DFT results

transition-state theory on HSE06-D3(BJ)//r²SCAN+rVV10 gives the reaction Si-H* + InMe3 → Si-InMe2* + CH4 (ligand exchange on a hydrogen-ended surface) on silicon (111) surface with one Si–H bond per top-layer atom (simulation box cross-sectional area: 1.15 nm2) (remark: not checked against measurements) a log10 k for the surface reaction of the adsorbed reactant (k in s⁻¹, 300 °C) of 1.5 and a log10 k for the surface reaction of the adsorbed reactant (k in s⁻¹, 400 °C) of 3.0. transition-state theory on r²SCAN+rVV10 predicts that the reaction SiH2Cl* → SiHCl* + H* (decomposition of an adsorbed fragment; the group's H moves to a surface Si atom that is three or more bonds from its site, and its Si atom bonds to a surface Ge atom that is two bonds from its site) at the two atoms of one dimer (Si-SiH2Cl and Si-Cl) on otherwise clean Si(001)-2×1, with one Ge atom in the nearest like top site that isn't bonded to the site (2.36 nm² cell) (remark: this method missed its lab check on barriers; a bare dimer is flat rather than buckled in some state; a spin crossing wasn't calculated; a structure isn't fully relaxed) has a log k (base 10, s⁻¹), 400 °C of 7.1, a log k (base 10, s⁻¹), 600 °C of 8.5, a log k (base 10, s⁻¹), 800 °C of 9.3 and a log k (base 10, s⁻¹), 1000 °C of 9.9. transition-state theory on r²SCAN+rVV10 predicts that the reaction O-H* + TaCl5 → O-TaCl4* + HCl (first ligand exchange) on non-crystalline Ta2O5 with 4.7 surface OH per nm² (slab model with a 1.27 nm² lateral cell) (remark: this method missed its lab check on barriers; one patch of a glass that a learned potential made; other bonds change too; the products lie above the transition state) has a log10 k (s⁻¹) for barrier crossing from the adsorbed state, 100 °C of 7.4, a log10 k (s⁻¹) for barrier crossing from the adsorbed state, 200 °C of 8.7, a log10 k (s⁻¹) for barrier crossing from the adsorbed state, 300 °C of 9.6 and a log10 k (s⁻¹) for barrier crossing from the adsorbed state, 400 °C of 10.2. transition-state theory on HSE06-D3(BJ)//r²SCAN+rVV10 gives the reaction O-Sn(NMe2)3* → O-SnH(NMe2)2* + MeN=CH2 (β-hydride elimination; following O-H* + Sn(NMe2)4 → O-Sn(NMe2)3* + HNMe2; the grafted Sn is bonded to one O of the surface) on α-cristobalite SiO2(101) with 4.9 single silanols per nm² (1.63 nm² cell) (remark: not checked against measurements) a log k (base 10, s⁻¹), 100 °C of -17.2, a log k (base 10, s⁻¹), 200 °C of -10.8, a log k (base 10, s⁻¹), 300 °C of -6.6 and a log k (base 10, s⁻¹), 400 °C of -3.7. transition-state theory on RPBE//r²SCAN+rVV10 predicts that the reaction O-H* + HfCl4 → O-HfCl3* + HCl (first ligand exchange) on hydroxylated MgO(111), with 13.1 bridging OH per nm² (0.91 nm² cell) (remark: r2SCAN+rVV10 missed its lab check on barriers) has a log10 k (s⁻¹) for barrier crossing from the adsorbed state, 100 °C of 8.8, a log10 k (s⁻¹) for barrier crossing from the adsorbed state, 200 °C of 9.7, a log10 k (s⁻¹) for barrier crossing from the adsorbed state, 300 °C of 10.3 and a log10 k (s⁻¹) for barrier crossing from the adsorbed state, 400 °C of 10.7. transition-state theory on rev-vdW-DF2//r²SCAN+rVV10 predicts that the reaction H* + H* → H2(g) (recombinative desorption) at two neighbouring atoms of a step's edge (Si-H and Si-H) on H-covered 4H-SiC(000-1) with bilayer steps (2.62 nm² cell) (remark: r2SCAN+rVV10 missed its lab check on barriers; a spin crossing wasn't calculated) has a log k (base 10, s⁻¹), 1100 °C of 3.9, a log k (base 10, s⁻¹), 1350 °C of 5.6 and a log k (base 10, s⁻¹), 1600 °C of 6.8. transition-state theory on ωB97M-V//r²SCAN+rVV10 predicts that the reaction O-H* + TaCl5 → O-TaCl4* + HCl (first ligand exchange) on OH-terminated α-Al2O3(0001) with a bridging-OH coverage of 15.3 per nm² (slab model with a 1.37 nm² lateral cell) (remark: r2SCAN+rVV10 missed its lab check on barriers; a lower path may exist) has a log10 k (s⁻¹) for barrier crossing starting from an intermediate, 100 °C of 2.0, a log10 k (s⁻¹) for barrier crossing starting from an intermediate, 200 °C of 4.4, a log10 k (s⁻¹) for barrier crossing starting from an intermediate, 300 °C of 6.0 and a log10 k (s⁻¹) for barrier crossing starting from an intermediate, 400 °C of 7.1. transition-state theory on RPBE//r²SCAN+rVV10 gives the etch step *Cu + *Br → CuBr(g) (the Cu is an adatom, and takes Br from the terrace) on Cu(111) with 1.1×10¹⁴ Br/cm² on its terrace (periodic surface cell, 0.88 nm² in area) (remark: not checked against measurements; the products lie above the transition state) a base-10 logarithm of the rate constant over the barrier, in s⁻¹, at 25 °C of 10.8, a base-10 logarithm of the rate constant over the barrier, in s⁻¹, at 250 °C of 11.5 and a base-10 logarithm of the rate constant over the barrier, in s⁻¹, at 600 °C of 11.8. transition-state theory on r²SCAN+rVV10 gives the reaction Zn (adatom) + Ga (top layer) → Zn (top layer) + Ga (adatom) (an adatom's exchange into the top layer) on clean GaSb(110) (1.58 nm² cell) (remark: not checked against measurements) a log k (base 10, s⁻¹), 400 °C of 6.1, a log k (base 10, s⁻¹), 550 °C of 7.4 and a log k (base 10, s⁻¹), 700 °C of 8.2. transition-state theory on r²SCAN+rVV10 predicts that the ligand transfer F* + NbCl5 → Cl* + NbFCl4, which hands Cl to the added Al atom (originally bonded to 5 F) on α-AlF3(01-12) with one added AlF3 unit (1.92 nm² cell) (remark: this method missed its lab check on barriers; a higher saddle may lie on the way; a lower path may exist; the barrier may be largely the molecule's release from another site; the products lie above the transition state) has a log10 k (k in s⁻¹) at 150 °C, starting from the adsorbed state of -6.0, a log10 k (k in s⁻¹) at 250 °C, starting from the adsorbed state of -2.4 and a log10 k (k in s⁻¹) at 350 °C, starting from the adsorbed state of 0.1. transition-state theory on rev-vdW-DF2//r²SCAN+rVV10 predicts that the etch step *TiF2 + *F → TiF3(g) (the Ti is an adatom, and takes F from the terrace) on Ti(0001) with 3.4×10¹⁴ F/cm² on its terrace (periodic surface cell, 1.19 nm² in area) (remark: not checked against measurements; a higher saddle may lie on the way; its electronic state is in doubt; r2SCAN+rVV10's magnetism here may be an artefact; the products lie above the transition state; the saddle may be that of another motion) has a base-10 logarithm of the rate constant over the barrier, in s⁻¹, at 25 °C of 3.6, a base-10 logarithm of the rate constant over the barrier, in s⁻¹, at 250 °C of 7.8 and a base-10 logarithm of the rate constant over the barrier, in s⁻¹, at 600 °C of 10.0. transition-state theory on HSE06-D3(BJ)//r²SCAN+rVV10 predicts that the ligand transfer F* + AlCl(CH3)2 → Cl* + AlF(CH3)2, which hands Cl to a top Zn atom (originally bonded to 4 F and 1 O) on fluorinated (10-10) facet of wurtzite-phase ZnO carrying 11.9 F per square nanometre (periodic surface cell, 1.34 nm² in area) (remark: r2SCAN+rVV10 missed its lab check on barriers; a higher saddle may lie on the way; a lower path may exist; the products lie above the transition state; the surface is metastable, as it has a lower form) has a log10 k (k in s⁻¹) at 150 °C, starting from the adsorbed state of 8.5, a log10 k (k in s⁻¹) at 250 °C, starting from the adsorbed state of 9.3 and a log10 k (k in s⁻¹) at 350 °C, starting from the adsorbed state of 9.8.